gaseous GeH3(OH), name: hydroxygermane | ωB97X-D3(BJ) | shortest central atom–ligand distance d(Ge–H): 1.528 Å | center-to-ligand d_max(Ge–H): 1.538 Å | distance between the germanium and oxygen atoms: 1.785 Å | minimum H-Ge-H angle: 110 ° | largest ∠H–Ge–H: 112 ° | minimum bond angle θ(H–Ge–O): 105 °